S [C2221] | HISS | calculated minimum vertical band gap: 3.149 eV
Mg3Zn2O5 [R-3m], at 6 GPa | WC | average volume per atom: 9 Å³/atom
Pb4SeTe3 [P4/mmm], +3% biaxial strain in the (110) plane, other dimensions held | r2SCAN | E_strain: 20.63 meV/atom | avg. in-plane stress (+ = tension): 2.996 GPa
NaAlS2 [P-4m2] | LDA | formation energy: -1.3 eV/atom
Sn₂GeS₃ [Cm] | HSE03 | average volume per atom: 24 Å³/atom
1T-titanium(IV) sulfide, sheared by +3.38% between the [112̄0] and [11̄00] axes | HSE06+D3(BJ) (remark: doubtful) | calculated minimum vertical band gap: 0.824 eV
LaOsSi₃ [I4mm], under biaxial strain of -3% in the (001) plane, other dimensions fixed | r2SCAN | min. optical phonon freq. at Γ (imag. as negative): 131.8 cm-1
Cu₂HgO₃ [R3̄m] | PBEsol | average DOS within approximately ±0.2 eV of the Fermi level: 0.653 states/eV per atom | G_Hill: 15.39 GPa | VRH Young's modulus: 44.67 GPa | second-order elastic constant C11: 166.6 GPa | second-order elastic constant C12: 127.9 GPa | second-order elastic constant C13: 134.7 GPa
Ta3AuZn2 [P4/mmm] | HSE06 | min. optical phonon freq. at Γ (imag. as negative): 73.05 cm-1
wurtzite ZnS [P63mc] | optB86b-vdW+U | calculated electronic band gap: 2.6 eV [experiment: band gap = 3.91 eV (2H, 2 K, gap at Gamma)]
CaPdAs [P6̄m2] | SevenNet-l3i5 (machine-learned potential) | average volume per atom: 22 Å³/atom
Li₃Ru [P6₃/mmc] | r2SCAN | average DOS within approximately ±0.2 eV of the Fermi level: 0.645 states/eV per atom | spin polarization near the Fermi level: -73.48 % | maximum site-projected spin moment: 1.308 μ_B